Simulation summary

Task: estimate the DFT (r2SCAN) result for the (301) surface of Sr2IrSi (Pnma).
Answer: work function 2.58 eV

Task: estimate the DFT (r2SCAN) result for Mg$_{4}$NiRh$_{3}$ (10$\bar{1}$1) (R$\bar{3}$m) (spin-unpolarized).
Answer: work function 3.86 eV

Task: estimate the DFT (r2SCAN) result for Zr$_{5}$Sn$_{3}$ (0001) (P6$_{3}$/mcm).
Answer: work function 3.26 eV

Q: What does DFT (PBEsol) give for Hf$_{3}$Ta$_{2}$Ge$_{3}$ (10$\bar{1}$2) (P6$_{3}$/mcm)?
A: The work function is 4.20 eV.